{"compound": "Ta2Ti3CN4", "space_group": "P3m1", "method": "PBEsol+SOC", "N(E) within ~0.2 eV of E_F [states/eV per atom]": 0.597, "maximum local spin moment [Bohr magnetons]": 0.378, "magnitude of the largest atomic orbital magnetic moment [Bohr magnetons]": 0.007}
{"compound": "Hf2AlC MAX phase", "method": "r2SCAN", "N(E) within ~0.2 eV of E_F [states/eV per atom]": 0.271}
{"compound": "Y3PdZn2", "space_group": "P4/mmm", "method": "HSE06", "N(E) within ~0.2 eV of E_F [states/eV per atom]": 0.522, "Hill-averaged shear modulus G_H [GPa]": 35.50, "aggregate Young's modulus Y (VRH) [GPa]": 90.85, "second-order elastic constant C11 [GPa]": 113.5, "second-order elastic constant C12 [GPa]": 51.10, "second-order elastic constant C13 [GPa]": 47.12}
{"compound": "BaAs", "space_group": "C2/m, No. 12", "method": "PBEsol", "N(E) within ~0.2 eV of E_F [states/eV per atom]": 0.133, "Hill-averaged shear modulus G_H [GPa]": 18.47, "aggregate Young's modulus Y (VRH) [GPa]": 47.48, "Hill-averaged Poisson ratio": 0.285, "longitudinal wave velocity of the polycrystalline aggregate [km/s]": 3.339, "v_t (polycrystal) [km/s]": 1.830}
{"compound": "TaW2S4", "space_group": "C2/m", "system": "on the lattice of VW2S4", "method": "HSE06", "N(E) within ~0.2 eV of E_F [states/eV per atom]": 0.203}
{"compound": "CaCuPN", "space_group": "P4/nmm, No. 129", "method": "LDA", "N(E) within ~0.2 eV of E_F [states/eV per atom]": 0.177}
{"compound": "MgYAu2Zn2", "space_group": "P-3m1, No. 164", "method": "r²SCAN+D3(BJ)-ATM+SOC", "N(E) within ~0.2 eV of E_F [states/eV per atom]": 0.408}
{"compound": "Ta2V2CN3", "space_group": "P3m1, No. 156", "method": "HSE06", "N(E) within ~0.2 eV of E_F [states/eV per atom]": 0.287}